First-principles data

| Formula | System | Theory | Remark | Result |
|---|---|---|---|---|
| interstitial H near the interface of SiO2 on the polar faces of 4H-SiC | 4.1 Å into the amorphous SiO2 from interface 2, the C face, (000-1), of 4H-SiC against SiO2, bonded to 1 O at charge +1, bonded to 1 Si at charge -1 | HSE06 | one site in one model; a metastable level; this method missed its lab check | Fermi level above the 4H-SiC VBM at which charge states 0 and -1 have equal formation energy 2.16 eV; 0/-1 transition level below the CBM of 4H-SiC 0.97 eV; Fermi level above the amorphous SiO2 VBM at which charge states 0 and -1 have equal formation energy 4.36 eV; energy from the 0/-1 transition level up to the amorphous SiO2 CBM 3.11 eV |
| amorphous HfO2 with 6.7 OH/nm² | reaction O-[C5H13O2Si]* + MoO2Cl2 → O-MoO2Cl* + [C5H13O2Si]Cl* at a full inhibitor layer of trimethoxy(propyl)silane (bound by Si(nPr)(OMe)3 + H* → SiC5H13O2* + CH4O; 2.5 per nm²), less one molecule per cell,, 1.19 nm² cell, gas at 10 Pa | transition-state theory on optB88-vdW//r2SCAN+rVV10 | not checked against measurements; one patch of a glass that a learned potential made; the product can fall back, so it assumes a further step that takes 1 s; with estimated vibrations | log₁₀ of the net reaction rate per surface site (s⁻¹) at 250 °C, side reactions ignored -8.2; log₁₀ of the net reaction rate per surface site (s⁻¹) at 400 °C, side reactions ignored -7.9; log₁₀ of the net reaction rate per surface site (s⁻¹) at 550 °C, side reactions ignored -8.9 |
| clean (-111) surface of monoclinic ZrO2 | ordered monolayer of the thiol C12H10S (R-SH → RS* + H*, R = biphenyl-4-yl, H* on a surface anion), 2.25 molecules per nm², 1 per cell | rev-vdW-DF2 | - | mean number of surface anchoring bonds 2 per molecule; average adsorbate–substrate bond length d(S–Zr) 2.78 Å |
| W(110)/monoclinic HfO2(010)/W(110) with an excess of 5.6 O atoms nm⁻² | W atom (bonded to 2 O at 2.18 to 2.35 Å and 7 W at 2.59 to 3.15 Å; 2.7 Å from the defect's centre; in the electrode's outer plane) at a W vacancy (in the electrode's outer plane) in a stack | r2SCAN ΔSCF | atoms' shifts narrowly missed their lab check; one small model of the interface | XPS binding energy of W 4f7/2 with respect to the Fermi level, calibrated to a single experimental line 31.38 eV; W 4f core-electron binding energy (CEBE) minus its mean inside the electrode without the defect 0.28 eV |
| Al(N(CH3)2)2Br on Al-terminated Al3Ta(110) | - | rev-vdW-DF2 | - | shortest adsorbate-to-substrate Al–Ta bond distance 2.81 Å; shortest Al(adsorbate)–Al(surface) bond length 2.84 Å; shortest adsorbate-to-substrate N–Al bond distance 2.02 Å; r(Al–Br) within the adsorbate 2.39 Å; r(Al–N) within the adsorbate 2.02 Å; r(C–N) within the adsorbate 1.48 Å |
| an N dangling bond (backed by two Si) near the interface of Si3N4 on Si(001) | 0.0 Å into the Si from interface 2, total charge +1, reaction: among the atoms of N-H + H in a bond of the channel, a step that breaks Si-H and Si-H and forms Si-Si and N-H | HISS | one path at one site in one model; the reactants have a lower arrangement; the same calculation in HSE06 missed its lab check | EIS − [E(DB⁰) + E(H2, gas) + E(h⁺ at Si VBM)] -2.61 eV |
| isolated neutral As–Lu diatomic system | lowest electronic state found, head-on collision, by centre-of-mass energy | scalar-relativistic PBE0 | not checked against measurements | distance of closest approach at 1 eV 1.901 Å; distance of closest approach at 3 eV 1.819 Å; distance of closest approach at 10 eV 1.639 Å; distance of closest approach at 30 eV 1.404 Å; distance of closest approach at 100 eV 1.133 Å; distance of closest approach at 300 eV 0.893 Å |
| a free-standing (010) film of 6 cation layers cut from polar orthorhombic (Pca21) Hf0.5Zr0.5O2 | polar axis c, Hf and Zr in alternate planes, with 1 × (O replaced by NH) on each face per 27 Å² cell | LDA on r2SCAN+rVV10 geometries | not checked against measurements | surface energy (mean of both faces, relative to the crystal and free NH3 and H2O at 0 K) 2.85 J/m^2; excess energy over the bulk monoclinic (P21/c) polymorph and free NH3 and H2O molecules at 0 K 831.3 meV per cation; bulk energy difference ΔE, parent phase minus monoclinic (P21/c) phase 43.3 meV per cation; total-energy change per substitution of NH for O on the bare film, with uptake of NH3 and release of H2O (negative when energetically favoured) 1.372 eV |
| aqueous half-reaction [Cu(C3H3NS)(H2O)5]²⁺ + e⁻ ⇌ [Cu(C3H3NS)(H2O)3]⁺ + 2 H2O | ligand, in any protonation state: thiazole | PBE0-D3(BJ)/SMD//B3LYP-D4 with no outer waters and a literature proton hydration energy | the same calculation in ωB97M-V/SMD missed its lab check; the method's mean absolute error on like measurements is 0.38 V | standard reduction potential E° versus the standard hydrogen electrode 0.58 V |
| Si3Ge (P-4m2) with B on 2.08% of the Si sites (7.5×10²⁰ cm⁻³) | ordered alloy, periodic array of neutral dopants, site beside 4 Si, at the undoped r2SCAN lattice, site symmetry -42m, no spin-orbit coupling | r2SCAN | not checked against measurements; another form is close in energy, and other methods may prefer it | Fermi level depth below the valence band maximum (undoped host, rigid-band approximation, same hole concentration) 0.285 eV; rigid-band density of states at the Fermi level of the undoped host at the same hole concentration 4.4e+21 per eV per cm³ |
| O vacancy with 2 N in place of 2 O beside it near the interface of amorphous Al2O3 on bixbyite In2O3(001) | 0.0 Å into the bixbyite In2O3 from interface 1 | HSE06 | one site in one model; the defect moves or rebonds away from this site | net magnetic moment (spin only) in charge state 0 0.00 μB |
| rutile SnO2 | oxygen self-interstitial, charge +1, spin 1/2, about C1 symmetry, nucleus: O with 1 O at 1.31 Å and 2 Sn at 2.09 to 2.34 Å, part of the defect and with the most spin, mean of 2 alike | HSE06 | - | smallest-magnitude principal value of the ¹⁷O hyperfine tensor 39.0 MHz; ¹⁷O principal hyperfine coupling constant (middle by magnitude) 43.0 MHz; largest-magnitude principal value of the ¹⁷O hyperfine tensor -212 MHz; core contribution to the ¹⁷O Fermi contact term 69.2 MHz |
| a stack of MoS2, MoS2 and WS2 (bottom to top) in AbA BcB AbA stacking | sites lettered from the bottom, anions in capitals, strained to a common lattice | LDA | not checked against measurements; the LDA lacks long-range dispersion | layer-layer binding energy per vdW interface 12.64 meV/Å^2 |
| an extra Mg atom in hydrogenated amorphous silicon nitride (SiN:H) with 20% H | charge +2, Fermi level at mid-gap, mean over cells' lowest sites | HSE06 on r2SCAN geometries | not checked against measurements; the glass is a bond-switching model; the guest binds to a flaw of the glass in some cells | solution energy (atomic Mg reference) -1.52 eV |
| gaseous IrO3 | name: iridium trioxide | ωB97M-V//ωB97X-D3(BJ) | - | lowest-energy spin multiplicity 2 |
| reactant complex (RC) for CH3CH2OH + Si(O)(OSiH3)3 → CH2CH2OH + Si(OH)(OSiH3)3 in the gas phase | doublet; second reactant: a molecular model of a non-bridging oxygen, which is an Si-O radical; surface modeled: silica | ωB97X-D3(BJ) | - | entropy difference ΔS vs. free reactants (298 K, 1 bar) -194.9 J/(mol K); sum of Hirshfeld charges on the atoms of the first reactant 0.19 e; integrated spin density on the atoms of reactant 1 0.09 |